Computed values

the reaction CH3* → CH2* + H* on tetragonal WSi2(112); non-spin-polarized r²SCAN+rVV10//rev-vdW-DF2 in VASP (remark: the same calculation in rev-vdW-DF2 missed its lab check; these minima needn't be the lowest); forward Eb with the local minimum just ahead of the TS on the path as initial state 1.519 eV; barrier of the reverse reaction from the nearest minimum on the product side of the transition state 0.156 eV
titanium monoaluminide (TiAl) (P4/mmm), B_i defect, energetically preferred site, surrounded by 2 Al and 4 Ti, B chemical potential from rhombohedral α-B; RPBE on rescaled r²SCAN geometries (remark: not checked against measurements; run without spin, though r2SCAN would give the crystal moments); heat of solution without zero-point correction 0.06 eV
one-layer-thick 2D MoS2, one impact of a neutral 25 eV H atom, incident along the normal, aimed at a point 0.1 Å from the highest Mo atom, on a line that passes 1.77 Å from S at the top and 1.80 Å from S at the top, slab at 0 K, depths below the host's highest atom, negative above it; r²SCAN molecular dynamics (remark: one trajectory, not a mean); potential energy change ΔV at 53.7 fs along the trajectory 0.58 eV
F-doped silicon oxide (SiOF) with 7 at.% F (amorphous Si36F8O68 model), one Ne atom, bottleneck geometry for a single cell: centre to nearest atom of the empty glass 2.44 Å, shortest guest–glass separation Ne···F 2.61 Å; r²SCAN+rVV10 (remark: the glass is a bond-switching model; the top is approximate, as no saddle converged); jump length across the barrier 3.9 Å; max. net displacement of a matrix atom in the diffusion jump 0.2 Å; barrier height of that single hop above the higher of its two minima, at coarser numerical settings 0.06 eV; Em of that single hop from its lower-energy site (coarser settings) 0.09 eV
gaseous SeBr, name: selenium monobromide; ωB97M-V without VV10//ωB97X-D3(BJ); net dipole moment 0.38 D
C dangling-bond center (C occupying an outermost-layer Si site, three back bonds to C) near the interface in model 4 of SiO2 on the (0001) and (000-1) faces of 4H-SiC, 0.9 Å into the 4H-SiC from interface 1, the Si face, (0001), of 4H-SiC against SiO2, total charge -1, reaction: C-H + H in a bond of the channel → bare C + H2; HSE06 + transition-state theory with a kT/h prefactor (remark: one path at one site in one model; the bonds that change differ from those named; this method missed its lab check); log10(kf/s⁻¹) with zero-point energy correction at 125 °C -6.9; log10(kf/s⁻¹) with zero-point energy correction at 400 °C 1.4; base-10 logarithm of the reverse rate constant (s⁻¹) including zero-point energy at 125 °C 7.5; base-10 logarithm of the reverse rate constant (s⁻¹) including zero-point energy at 400 °C 9.9
amorphous BN (sp²-bonded) containing one interstitial La atom, defect charge +1, ensemble average over cells; DD-PBE0 on r²SCAN geometries (remark: not checked against measurements; the glass is a bond-switching model; charge or spin leaves the guest in some cells; an electronic state is unsure; a lower path may be missing); Em for migration 10 Å away from the lowest-energy site 4.13 eV
5-layer stack of BN in Ab Ca Bc Cb Bc stacking, anion positions in capital letters, lowest atomic plane first; DFT-LDA (remark: not checked against measurements); lattice parameter fixed to that of the isolated monolayer 2.489 Å; dipole potential step (upper vacuum relative to lower vacuum) -298.7 mV; P_2D (out of plane, positive upward) -2.645 pC/m
elemental silicon-I, Cl_Si defect, charge +2, spin 1/2, about C2v symmetry, nucleus: Si with 3 Si at 2.31 to 2.32 Å, with the most spin, mean of 2 alike; DD-PBE0 on HSE06 geometries; N↑ − N↓ in the atom's Voronoi cell 0.214 electrons
ZrO2:Zn (Pca2₁, 3.12% cation-site substitution, 1.56% of O sites vacant for charge balance), (001) film, equibiaxial strain 0%, one SQS realization, cell contents Zr31ZnO63; r²SCAN+rVV10; density (ρ) 5.969 g/cm³; effective infrared-active mode frequency 302 cm-1
B–Lu pair (neutral atoms, isolated), head-on approach along the lowest potential curve found, at the stated c.m. energy; scalar-relativistic ωB97M-V (remark: not checked against measurements); r_min at 1000 eV 0.4102 Å; r_min at 3000 eV 0.2674 Å
Mo (Im-3m), N migration by the interstitial mechanism, at the highest saddle for diffusion in three dimensions, N next to 4 Mo; r2SCAN meta-GGA; closest N-Mo contact 1.95 Å; N offset from the nearest ideal Mo position 1.76 Å; N jump distance 1.58 Å
gas-phase reaction Al(CH3CH(CH3)O)(CH3)2 + Si(NH2)(OSiH3)3 → Al(CH3)2(NH2) + Si(OSiH3)3(OCH(CH3)2), second reactant: a molecular model of an amino group on oxide; surface modeled: silicon oxynitride; ωB97M-V//ωB97X-D3(BJ) (remark: not checked against measurements); reaction enthalpy ΔHr (298 K) -8.0 kJ/mol; molar Gibbs energy change on reaction at 100 °C and a pressure of 1 bar 3.7 kJ/mol; molar Gibbs energy change on reaction at 200 °C and a pressure of 1 bar 6.8 kJ/mol; molar Gibbs energy change on reaction at 300 °C and a pressure of 1 bar 9.9 kJ/mol; molar Gibbs energy change on reaction at 400 °C and a pressure of 1 bar 12.9 kJ/mol
OH adsorbate on a clean TiO2(101) substrate (anatase phase), associative (non-dissociative) adsorption at 0.86 nm⁻²; r²SCAN+rVV10; shortest O-Ti bond length between adsorbate and surface 2.10 Å; largest change in O-H bond length on adsorption -0.001 Å
amorphous In-Ga-Zn oxide (In:Ga:Zn = 10:1:1), Ga atom (neighbours O at 1.89, 1.91, 1.95, 1.95 and 1.99 Å; nearest metal In at 2.98 Å), defect-free, quenched sample 2; LAK ΔSCF on r²SCAN geometries (remark: not checked against measurements; a learned potential made the glass); Ga 2p core-level shift (CLS) from the mean Ga binding energy in the pristine film 0.02 eV
antipolar orthorhombic (Pbca) HfO2 doped with 37.5 cat.% Sn, fully relaxed, single Hf20Sn12O64 SQS; HSE06 on r²SCAN+rVV10 geometries (remark: not checked against measurements); calculated bandgap (counting any defect levels) 4.6 eV